First-principles data

compound & system & theory & remark & result \\
\hline
the reaction Si2H6* → 2 SiH3* on Si-terminated tetragonal MoSi2(112) precovered with 4.8 Cl per nm² & 1.24 nm² cell & harmonic transition-state theory on RPBE//rev-vdW-DF2 & the surface itself rearranges; the layer rearranges into a higher form than its reference, and a lower one may exist; DFT didn't follow the whole path; further bonds break past the saddle & log10 of the reverse rate constant in s⁻¹ at 300 °C, per site at unit coverages 0.0; log10 of the reactive sticking coefficient at 300 °C, neglecting site blocking by the layer -22.3 \\
loss of one H atom from adsorbed CH₃OH to the Mo(321) surface, leaving CH₃O* and H*, at a fluorine precoverage of 10.8 atoms per nm² & A = 1.11 nm² & harmonic transition-state theory on RPBE//rev-vdW-DF2 & - & log10 of the reverse rate constant in s⁻¹ at 300 °C, per site at unit coverages 3.8 \\
surface step NiCl₂* → NiCl* + Cl* on the Ni termination of δ-Ni₂Si(100) (cell axes b < a < c) covered beforehand with 3.8 N(CH₃)₂ per nm² & A = 1.05 nm² & harmonic transition-state theory on RPBE//rev-vdW-DF2 & the layer rearranges into a higher form than its reference, and a lower one may exist; the surface itself rearranges & log10 of the reverse rate constant in s⁻¹ at 300 °C, per site at unit coverages 7.8 \\
loss of SiI₃ from cyclo[C(CH₂CH₃)(SiI₃)CHCHCHCH](a) to give EtCp(a) + SiI₃(a) on CoSi₂ (Co/Si-terminated (110) surface) & - & harmonic transition-state theory on RPBE//rev-vdW-DF2 & - & log10 of the reverse rate constant in s⁻¹ at 300 °C, per site at unit coverages -8.9; log10 γ at 300 °C, γ = reaction probability per gas-surface collision -19.7 \\
reaction Al(N(CH₃)₂)2(Cp)* → Al(N(CH₃)₂)2* + (Cp)* on Al-terminated NiAl(100) & - & harmonic transition-state theory on optB88-vdW//rev-vdW-DF2 & the same calculation in rev-vdW-DF2 missed its lab check on barriers & log10 of the reverse rate constant in s⁻¹ at 300 °C, per site at unit coverages 2.2; log10 γ at 300 °C, γ = reaction probability per gas-surface collision 0.0 \\
reaction RhCl(CO)₂* + Si* → Rh(CO)₂* + SiCl* on the Rh(111) surface & - & harmonic transition-state theory on rev-vdW-DF2 & this method missed its lab check on barriers; a ligand is bound by another atom than usual & log10 of the reverse rate constant in s⁻¹ at 300 °C, per site at unit coverages 6.5 \\
Ru(101̄5) surface reaction Ru(cyclo[CH₂CHCHCHCHCH])* → Ru* + cyclo[CH₂CHCHCHCHCH]* in the presence of 11.8 O per nm² & A = 1.35 nm² & harmonic transition-state theory on RPBE//rev-vdW-DF2 & the layer rearranges into a higher form than its reference, and a lower one may exist; an adsorbed state may be short-lived; the barrier may be too high, as the path starts above the reactants' lowest state; the search may have missed a lower arrangement of the layer; a lower path may have been missed; only an estimate, as no saddle converged & log10 of the reverse rate constant in s⁻¹ at 300 °C, per site at unit coverages -0.8 \\
MoO* → Mo* + O* bond scission on Si-terminated Mo₃Si (110) pre-covered with 14.8 Si nm⁻² & A = 1.35 nm² & harmonic transition-state theory on r2SCAN+rVV10//rev-vdW-DF2 & the same calculation in rev-vdW-DF2 missed its lab check on clean surfaces' barriers; the surface itself rearranges; the layer has a lower arrangement that the search missed; the barrier may be too high, as the path starts above the reactants' lowest state; the saddle has no imaginary mode on a rigid slab; a lower path, on which other bonds change too, may exist & log10 of the reverse rate constant in s⁻¹ at 300 °C, per site at unit coverages 0.1 \\
SiH₂Cl₂* → SiH₂Cl* + Cl* on W-precovered, Si-terminated tetragonal WSi₂(112) (18.5 W/nm²) & A = 1.24 nm² & harmonic transition-state theory on optB88-vdW//rev-vdW-DF2 & the same calculation in rev-vdW-DF2 missed its lab check on clean surfaces' barriers; an adsorbed state may be short-lived; the layer is metastable; only an estimate, as no saddle converged; further bonds break past the saddle & log10 of the reverse rate constant in s⁻¹ at 300 °C, per site at unit coverages 1.4 \\
Si₃H₈* dissociation to SiH₃SiH₂SiH₂* and H* on the Ni/Si-terminated NiSi(111) surface at a preadsorbed PF₃ coverage of 2.6 nm⁻² & A = 1.16 nm² & harmonic transition-state theory on rev-vdW-DF2 & this method missed its lab check on clean surfaces' barriers & log10 of the reverse rate constant in s⁻¹ at 300 °C, per site at unit coverages 0.8 \\
loss of one H atom from adsorbed CH₃CCH₂ to the Si/Ti-terminated Ti₅Si₃(0001) surface, leaving CH₃CCH* and H* & - & harmonic transition-state theory on optB88-vdW//rev-vdW-DF2 & the same calculation in rev-vdW-DF2 missed its lab check on barriers; the program warned about an electronic state; no saddle, as the path falls straight to the products & log10 of the reverse rate constant in s⁻¹ at 300 °C, per site at unit coverages -4.0 \\
the reaction Mo(NH3)Cp2* → Mo(NH3)(Cp)* + (Cp)* on Mo/N-terminated β-Mo2N(001) & - & harmonic transition-state theory on optB88-vdW//rev-vdW-DF2 & the same calculation in rev-vdW-DF2 missed its lab check on barriers; the barrier may be far too high, as the path may not begin at the reactant's lowest pose; no saddle was found on the path & log10 of the reverse rate constant in s⁻¹ at 300 °C, per site at unit coverages 10.1 \\
reaction Ti(N(CH3)2)3(Cp)* → Ti(CH3NCH2)(N(CH3)2)2(Cp)* + H* on Si-terminated C49-TiSi2(021) (axes a < c < b) & - & harmonic transition-state theory on RPBE//rev-vdW-DF2 & - & log10 of the reverse rate constant in s⁻¹ at 300 °C, per site at unit coverages 13.1; log10 γ at 300 °C, γ = reaction probability per gas-surface collision -13.5 \\
reaction TaCp2* → Ta(cyclo[CCHCHCHCH])(Cp)* + H* on Si-terminated TaSi2(10-12) & - & harmonic transition-state theory on optB88-vdW//rev-vdW-DF2 & the same calculation in rev-vdW-DF2 missed its lab check on barriers; an adsorbate's ring lies on the surface, and has nearly left its metal; the surface itself rearranges & log10 of the reverse rate constant in s⁻¹ at 300 °C, per site at unit coverages 2.5 \\
reaction HfCp2NCl* → HfCp2N* + Cl* on Hf/N-terminated HfN(100) & - & harmonic transition-state theory on optB88-vdW//rev-vdW-DF2 & the same calculation in rev-vdW-DF2 missed its lab check on barriers; an adsorbate's ring lies on the surface, and has nearly left its metal & log10 of the reverse rate constant in s⁻¹ at 300 °C, per site at unit coverages 0.8 \\
the reaction WF6* + Zn* → WF5* + ZnF* on W(110) & - & harmonic transition-state theory on rev-vdW-DF2 & this method missed its lab check on barriers; only an estimate, as no saddle converged; further bonds break past the saddle & log10 of the reverse rate constant in s⁻¹ at 300 °C, per site at unit coverages -3.2 \\